{"compound": "C on Si's site near the interface of nitrided SiO2 on the polar faces of 4H-SiC", "system": "5.6 Å into the amorphous SiO2 from interface 2, the C face, (000-1), of 4H-SiC against nitrided SiO2, at a site bonded to 4 O", "method": "r2SCAN meta-GGA", "remark": "one site in one model; shallow levels aren't counted", "stable charge state across the 4H-SiC band gap [e]": 0.00}